Calculated properties

With r2SCAN+rVV10 on rescaled rev-vdW-DF2 geometries, we obtain for inward hopping of O atoms at the stepped (10-15) facet of Ru (the most weakly bound atom of an adsorbed layer of 14.8 O atoms/nm² (15 per cell), with the others left on the surface, from its most stable site up to 2.15 Å deep to that 2.15 to 4.3 Å deep) (remark: not checked against measurements) an overall barrier (without zero-point energy) of 2.65 eV.

With RPBE//r2SCAN+rVV10, we obtain for the reaction O-Y(C5H5)2* + H2O → O-Y(C5H5)(OH)* + CpH (co-reactant's ligand exchange; following O-H* + YCp3 → O-Y(C5H5)2* + CpH; the grafted Y is bonded to one O and one OH of the surface) on α-cristobalite SiO2(101) with 4.9 single silanols per nm² (1.63 nm² cell) (remark: r2SCAN+rVV10 missed its lab check on barriers; the path ends above the lowest product, and the step's own rise may be far lower) an overall barrier (largest rise from any state to a later one, desorption included) of 0.97 eV.

Calculations on the ligand transfer F* + HI → I* + HF, which hands I to a top Hf atom (originally bonded to 5 F and 1 O) on amorphous HfO2 (6.7 F nm⁻²) (1.19 nm² cell) with HSE06-D3(BJ)//r2SCAN+rVV10 (remark: r2SCAN+rVV10 missed its lab check on barriers; a more strongly bound state lies off this path; one patch of a glass that a learned potential made; the barrier may be largely the molecule's release from another site; the saddle covers only part of the step; the surface is metastable, as it has a lower form) yield an overall barrier (largest rise from any state to a later one, desorption included) of 0.77 eV.

With r2SCAN+rVV10, we obtain for the etch step (*Ge)SiCl3 + Cl(g) → *Ge• + SiCl4(g) (Cl• breaking the last Si-Ge back bond, from the Si side) on Ge(111) with a full layer of H, one on each top Ge atom (1.25 nm² cell) (remark: this method missed its lab check on barriers; its electronic state is in doubt; no saddle was found; semilocal DFT tends to lower or remove radicals' barriers) an overall barrier (largest rise from any state to a later one, desorption included) of 0.26 eV.